Crystal; Symmetry; Case; Method; Remark; Result
free pair of neutral oxygen and niobium atoms; -; lowest state found, impact parameter b = 0, vs. Ecm; scalar-relativistic MP2; not checked against measurements; "distance of closest approach (at 1 eV) 1.261 Å; distance of closest approach (at 3 eV) 1.231 Å; distance of closest approach (at 10 eV) 1.150 Å; distance of closest approach (at 30 eV) 1.017 Å; distance of closest approach (at 100 eV) 0.828 Å; distance of closest approach (at 300 eV) 0.643 Å"
InGaZnO4; P2/m; interstitial F, ordered cations, spin moment of 2 μB in the +1 charge state and 1 μB in the 0 charge state, with the 0 state in a metastable geometry; HSE; "the same atoms are lower as another defect; such energies were too low in their lab check"; "vertical emission energy if radiative (electron capture at charge +1) 1.11 eV; vertical photoionization energy (hole release from charge +1) 1.91 eV"
(100)-oriented Si substrate (2×1, every dimer atom bonded to one H) relative to an amorphous SiO2 substrate (4.1 OH/nm²); -; initial uptake of SiHCl3 with no inhibitor, precursor partial pressure 10 Pa; transition-state theory on ωB97M-V//r²SCAN+rVV10 (no better than guessing on published processes); "r2SCAN+rVV10 missed its lab check on sticking probabilities; first steps on ideal surfaces, not a film's selectivity; one patch of a glass that a learned potential made; the limits are for a further step that takes 1 s or no time; the slab has a lower form; this approach missed its lab check on selectivity"; "lower limit of log10 of the uptake rate on H-terminated Si over that on SiO2 (400 °C) -9.5; lower limit of log10 of the uptake rate on H-terminated Si over that on SiO2 (500 °C) -7.9; lower limit of log10 of the uptake rate on H-terminated Si over that on SiO2 (600 °C) -6.8; upper limit of log10 of the uptake rate on H-terminated Si over that on SiO2 (400 °C) -7.0; upper limit of log10 of the uptake rate on H-terminated Si over that on SiO2 (500 °C) -5.8; upper limit of log10 of the uptake rate on H-terminated Si over that on SiO2 (600 °C) -4.8"
the aqueous reaction H2O + Hf(OH)3(OHfF(OH)2) → HfF(OH)3 + Hf(OH)4; -; undissociated molecules at 1 mol/L in pure water, no explicit solvent; ωB97M-V/SMD//B3LYP-D4; checked against only a few measurements; "Gibbs energy of reaction at 25 °C 3.7 kJ/mol; electronic energy of reaction 38.4 kJ/mol"